{"formula": "ErY11O18", "sg": "P31m", "xc": "DFT-r2SCAN", "highest spin moment of any atom [μ_B]": 2.927}
{"formula": "manganese aluminum", "sg": "Pm-3m", "xc": "PBEsol+SOC", "remark": "doubtful: the result may owe much to the strain of another method's geometry", "highest spin moment of any atom [μ_B]": 2.055, "experimental value": "MnAl (τ, P4/mmm): ordered moment = 1.94 μB (for Mn)"}
{"formula": "V4Sr6AsO15", "sg": "R3m", "xc": "LDA+U", "highest spin moment of any atom [μ_B]": 0.324}
{"formula": "Pb2SnFeO6", "sg": "R3", "xc": "HSE03", "remark": "doubtful: the run may have ended in a false, metastable or unconverged electronic or spin state", "highest spin moment of any atom [μ_B]": 1.952}
{"formula": "TaGdNaKO5", "sg": "P4/nmm", "xc": "DFT-HSE06", "highest spin moment of any atom [μ_B]": 6.955}
{"formula": "Cu2Ti3O8", "sg": "C2/m", "xc": "r²SCAN+D3(BJ)", "remark": "not the ground state", "highest spin moment of any atom [μ_B]": 0.682}
{"formula": "cubic Rb2TiF6", "sg": "Fm-3m", "case": "S substituting for F, 1 in 24", "xc": "HISS", "remark": "doubtful: the result may have an error that comes from the set-up or the analysis", "highest spin moment of any atom [μ_B]": 0.687}
{"formula": "Ho2CF2", "case": "(11-20) film, about 7 Å thick, with Y for the outermost Ho", "xc": "DFT-PBEsol", "highest spin moment of any atom [μ_B]": 3.743}
{"formula": "Sc2VAlO6", "sg": "R3", "xc": "r²SCAN-L", "highest spin moment of any atom [μ_B]": 1.762}
{"formula": "willemite (zinc silicate)", "case": "substitutional antimony on the zinc site (Sb_Zn) (site 2 of 2), 1 in 12", "xc": "DFT-PBEsol", "remark": "doubtful: differences from other cells or methods may come from unequal k-meshes, smearings or other settings", "highest spin moment of any atom [μ_B]": 0.149}
{"formula": "H2MnAsO5", "sg": "C2/c", "xc": "DFT-r2SCAN", "remark": "not the ground state", "highest spin moment of any atom [μ_B]": 3.713}
{"formula": "CoRb2O3 (110)", "sg": "Cmce", "case": "7.8 Å film", "xc": "DFT-r2SCAN", "remark": "not the ground state", "highest spin moment of any atom [μ_B]": 2.722}